DFT results

| Formula | Space group | Case | Functional | Remark | EA [eV] | expt. |
|---|---|---|---|---|---|---|
| beryllium zinc selenide BeZnSe2 | Pmn2_1 | (010) surface, 7.6 Å film | HSE06 | - | 2.65 | - |
| cesium copper selenide CsCuSe | Cmcm | (100) surface, 5.4 Å film | r2SCAN | - | 0.44 | - |
| CaZnPH(11-20) surface | R-3m | 6.0 Å film | HSE06 | - | 2.84 | - |
| PbCdBr2I2 | C2/m | 2D slab, 3 layers | rVV10 | - | 4.27 | - |
| Rb2ReCl6 | Fm-3m | (111) surface, 17.2 Å film | PBEsol | not the ground state | 4.26 | - |
| magnesium bismuth oxide MgBi2O4 | C2/m | (010) surface, 6.7 Å film | PBEsol+D3(BJ) | - | 3.12 | - |
| LiNbO3-type MgTiO3(11-20) surface | R3c | 5.1 Å film | HSE06 | - | 2.63 | - |
| RbSbS2(010) surface | P-1 | 9.2 Å film | r2SCAN | - | 2.96 | - |
| gallium aluminum arsenide Ga4AlAs5 | I-4 | (100) surface, 13.5 Å film | PBEsol | - | 3.73 | - |
| GeC | P2/m | sheet, 2 layers | HISS | - | 4.23 | - |
| strontium oxide SrO | P6_3/mmc | (10-11) surface, 11.9 Å film | HSE06 | - | 2.27 | SrO (Fm-3m): electron affinity = 1 eV |
| InAl2As3 | Cc | (010) surface, 18.5 Å film | AM05 | - | 3.92 | - |
| indium selenide In2Se5 | I4/m | (100) surface, 7.3 Å film | BLYP+D3 | - | 3.67 | - |
| zirconium titanium selenide Zr3TiSe8 | R-3m | 2D slab, 1 layer | rev-vdW-DF2 | - | 5.50 | - |
| RbLiBr2 | Immm | (100) surface, 10.7 Å film | r²SCAN+D3(BJ) | - | 1.44 | - |
| copper cadmium gallium sulfide CuCdGaS3 | Cm | (010) surface, 5.7 Å film | HSE12s | - | 3.65 | - |
| rubidium thallium iodide RbTlI2 | R3m | (11-20) surface, 7.4 Å film | HISS | - | 2.09 | - |
| Li2BrI(110) surface | I-42d | 10.7 Å film | r²SCAN+D4 | - | 1.73 | - |
| pyrite-type GeN2(001) surface | - | 9.4 Å film | r2SCAN | - | 3.65 | - |
| UPb2TeO8(001) surface | P2_1/c | 11.9 Å film | r2SCAN | - | 4.09 | - |
| BiSbSeTe2 | - | 2D slab | HSE06 | - | 4.41 | - |
| potassium tantalum nitride KTaN2 | I-42d | (110) surface, 8.2 Å film | r²SCAN+rVV10 | - | 2.46 | - |
| GaAlAsSb(100) surface | Pmm2 | 14.6 Å film | WC | - | 4.08 | - |
| silver cadmium gallium telluride AgCdGaTe3 | Cm | (010) surface, 6.7 Å film | HSE06 | - | 3.69 | - |